Simulation summary

NaLiTaNbTe4 (#12); PET-MAD-S 1.6 (machine-learned potential); bulk modulus B 50 GPa
BaMg2Sn2 intermetallic (#129), (100)-oriented surface, 4.9 Å film; PBEsol (remark: doubtful); D(E) averaged from about 0.2 eV below to about 0.2 eV above E_F 0.383 states/eV per atom
Ca3MgLa2Pt4 (C222); vdW-DF-C09 (remark: doubtful: it includes the strain energy of another functional's geometry); energy of mixing ΔE_mix (reference states: Mg2LaPt2 and Ca2LaPt2, both in space group I4/mmm) 4.835 meV atom⁻¹
yttrium indium iodide YInI6 (#5), 2D sheet, 3 layers; r²SCAN+D3(BJ); cleavage energy 0.18 J/m2
Ba2AuO2Br (#166), (11-20)-oriented surface, 6.4 Å film; r²SCAN+D4; surface formation energy 0.59 J/m2
strontium manganese germanide SrMnGe (#129), (100)-oriented surface, 7.9 Å film; r²SCAN; D(E) averaged from about 0.2 eV below to about 0.2 eV above E_F 0.546 states/eV per atom; spin polarization near E_F 18.21 %; largest local magnetic moment (spin contribution) 3.170 Bohr magnetons
barium strontium sulfide BaSr3S4 (#65); HSE06; computed largest energy gap near the Fermi level 3.318 eV; computed energy separation between the highest filled and lowest empty states 3.318 eV
Ba3Se2Po (#164), (10-10)-oriented surface, 4.1 Å film; r²SCAN+D3(BJ)-ATM; surface formation energy 0.72 J/m2